First-principles data

Crystal  Symmetry  Method  Shear modulus G [GPa]  Elastic modulus [GPa]
rhombohedral Bi1 Cu1 P2 S6  #148  r2SCAN+rVV10  15  39